At the DFT (r2SCAN) level, B2 RhAl (Pm-3m) shows a plasma energy of 5.0 eV, a root mean square Fermi speed of 0.76 ×10⁶ m/s, a states of both spins at Fermi level of 0.22 per eV per atom, an electron phonon coupling lambda of 0.12, a transport electron phonon coupling of 0.10 and a phonon energy below which half of the transport coupling lies of 20 meV.